According to ωB97M-V/SMD//B3LYP-D4, the first transition structure for aqueous HF scission of the Si-Si bond of the silicon cluster model Si(SiH3)(OH)2-SiH3 (1 further explicit water, etchant at 1 mol/L, associative path; at this point: Si-F forms and 2 H transfers) has a Wiberg bond index of the Si–Si bond to the leaving group of 0.93, a charge of the central Si in Knizia's intrinsic atomic orbital scheme of 1.11 e, an intrinsic atomic orbital (IAO) charge of the departing silicon of 0.34 e and a Wiberg bond index (WBI) for the incipient Si–F bond of 0.30.

According to rev-vdW-DF2, loss of Br from adsorbed Al(CH3CH(CH2)CH3)Br to the Al-terminated (110) surface of D023 ZrAl3, leaving Al(CH3CH(CH2)CH3)* has a TS Al···Br distance (bond cleavage) of 3.00 Å, a TS imaginary mode frequency with a frozen slab (absolute value) of 35 cm⁻¹, a q_ads(TS), net Bader charge of -0.72 e and a ZPE(TS) − ZPE(reactant state) of 0.01 eV.